Simulation summary

Calculations on AsGa<sub>2</sub>Ti<sub>6</sub> (space group No. 189) with r2SCAN yield a theoretical energy gap of 0.00 eV.

With HSE06+D3(BJ), we obtain for AgAuS<sub>2</sub> (space group No. 12) (-1% [100] uniaxial strain) a strain energy of 0.183 meV atom⁻¹ and a uniaxial stress (tension positive) of -0.287 GPa.

With HSE06, we obtain for AlHfNaO<sub>6</sub>Pb (space group No. 146) a maximum zone-centre phonon frequency ω<sub>max</sub> of the modelled cell of 749.2 1/cm and a mixing energy relative to NaAlPb<sub>2</sub>O<sub>6</sub> and NaAlHf<sub>2</sub>O<sub>6</sub> in the R3 structure of 5.678 meV atom⁻¹.

Calculations on CoO<sub>3</sub>Sr<sub>2</sub> (space group No. 71) with PBEsol yield a lowest zone-center optical phonon frequency (negative if imaginary) of 121.9 1/cm.

With r2SCAN, we obtain for HfSnO4 (space group Cmmm) (remark: without LO-TO splitting) a maximum zone-center phonon frequency (no LO-TO splitting) of 785 1/cm.

With PBEsol, we obtain for FeSi-type AlPt (+1.2% [111] uniaxial strain) a DOS within ~0.2 eV of E<sub>F</sub> of 0.204 states/eV per atom, a strain energy of 1.330 meV atom⁻¹ and a uniaxial stress (tension positive) of 2.424 GPa.

Calculations on CePt5 (space group P6/mmm) with r2SCAN-L yield a total magnetic moment per atom of 0.11 μ_B/atom.

With r2SCAN, we obtain for CsRbK2Br4 (space group P2/m) (remark: without LO-TO splitting) a maximum zone-center phonon frequency (no LO-TO splitting) of 125 1/cm.